DFT results

| Compound | Symmetry | Case | Theory | Remark | ω_max(Γ) [cm-1] |
|---|---|---|---|---|---|
| AlGa₄In₂S₁₂Sc | P1 | - | MACE-MPA-0 (machine-learned potential) | doubtful: it relaxed to a cell whose proportions differ from the given one's by over 8%; without LO-TO splitting | 373 |
| ordered InP₀.₅As₀.₅ | P4̄m2 | +1.5% uniaxial strain along [001] | DFT (LDA) | without LO-TO splitting | 302 |
| I₆Na₂Pd | I4/mmm | - | MACE-MPA-0 (machine-learned potential) | doubtful: it relaxed to a cell whose proportions differ from the given one's by over 8%; without LO-TO splitting | 184 |
| Ge₃HfN₈Si₂ | C2 | - | PET-MAD-S 1.6 (machine-learned potential) | without LO-TO splitting | 934 |